Calculated properties

Formula; Symmetry; System; Functional; Result
BaCu2Si; Pmmn; -; BLYP; computed band gap 0.00 eV
MnFe3Sn4; R3; -; PET-OMat-S (machine-learned potential); volume per atom 16.8 A^3/atom
Al6Te2Se3S; P3m1; +2% biaxial strain in the (0001) plane; TM; effective mass of electrons 0.47 m₀
MgNbPt2; P4/mmm; -; PBEsol; E_f -0.76 eV atom⁻¹